Calculated properties

1. AgNiSrGe [P4/nmm]: r2SCAN Drude plasma frequency 4.56 eV, rms Fermi velocity ⟨v_F²⟩^(1/2) 5.05 ×10⁵ m/s, ρ·λ 13.0 ×10⁻¹⁶ Ω m², min. plasma freq. 3.24 eV, largest principal plasma frequency 5.09 eV, resistivity × MFP along the best axis 10.7 ×10⁻¹⁶ Ω m²
2. Y₈C₃NSe₃ [R3̄m]: r2SCAN Drude plasma frequency 2.43 eV, rms Fermi velocity ⟨v_F²⟩^(1/2) 4.55 ×10⁵ m/s, ρ·λ 39.7 ×10⁻¹⁶ Ω m², min. plasma freq. 2.01 eV, largest principal plasma frequency 2.62 eV, resistivity × MFP along the best axis 35.0 ×10⁻¹⁶ Ω m²
3. InNiCa [C2/m]: r2SCAN Drude plasma frequency 3.78 eV, rms Fermi velocity ⟨v_F²⟩^(1/2) 5.03 ×10⁵ m/s, ρ·λ 18.9 ×10⁻¹⁶ Ω m², min. plasma freq. 2.72 eV, largest principal plasma frequency 4.52 eV, resistivity × MFP along the best axis 13.5 ×10⁻¹⁶ Ω m²
4. Ga₃MnBa [Pm3̄m]: r2SCAN Drude plasma frequency 1.50 eV, rms Fermi velocity ⟨v_F²⟩^(1/2) 4.94 ×10⁵ m/s, ρ·λ 110 ×10⁻¹⁶ Ω m²